Calculated properties

Within r²SCAN, VCu2 (space group Cmme) is found to have a net moment of 0.00 μB/atom.
The (001) facet of CaZn3Ga (space group I4mm, No. 107) was studied in r²SCAN, where its surface energy equals 1.09 J/m2.